Simulation summary

crystal & space group & system & method & computed band gap E_g [eV] & experiment \\
\hline
GeSe & - & sheet, two layers, turned 180°, Ge over Ge & DFT-LDA & 0.7 & - \\
Nb6GaSb (niobium gallium antimonide) & No. 200 & (1,1) superlattice & GGA-PBE & 0.0 & - \\
Ta2NbN3 (tantalum niobium nitride) & No. 174 & - & DFT-LDA & 0.0 & - \\
Pt-Ni-Zn compound PtNiZn2 & No. 47 & - & r2SCAN meta-GGA & 0.0 & - \\
GaAlN2 & I-42d & - & GW (G₀W₀@PBE) & 4.1 & - \\
rhombohedral antimony & - & - & HSE06 hybrid DFT & 0.0 & Sb (amorphous): band gap 0.1 eV \\
ordered ZrSi0.5Ge0.5O4 & No. 82 & - & HSE06@PBE & 6.2 & - \\
ordered Cd0.25Hg0.25Zn0.5S0.5Se0.5 & No. 156 & (2,2) superlattice & GGA-PBEsol & 0.5 & - \\